DFT results

Calculations on a Ti2Nb4N3Cl6(001) slab [C2/m, monoclinic] with r2SCAN+D4 yield a workfunction of 4.18 eV. With PBEsol, we obtain for a Mo3Sb(210) slab [Pm-3n, cubic] a workfunction of 4.36 eV. With r2SCAN, we obtain for an Y3ZrTiSn3(11-22) slab [P-6c2, hexagonal] a workfunction of 3.62 eV. With PBEsol, we obtain for a ThGe(100) slab [Fm-3m, cubic] a workfunction of 3.96 eV.